First-principles data

[r2SCAN+rVV10] uncovered Co(0001) surface, reaction F* + BF2* → BF3 (ligand's removal by a reducing agent's fragment; following BF3 → BF2* + F*; the grafted B is bonded to two Co of the surface), 0.84 nm² surface cell: TS distance between the B and F atoms that become bonded = 1.86 angstrom, TS bond length of the shorter of the two B–Co bonds that are cleaved = 2.48 angstrom, R(B-Co) in the transition-state geometry, longer of the two bonds broken = 2.63 angstrom, length of the shortest of 3 scissile F–Co bonds in the TS geometry = 2.13 angstrom, length of the longest of 3 scissile F–Co bonds in the TS geometry = 2.28 angstrom, lower-bound estimate of the transition structure's imaginary frequency = 305 cm-1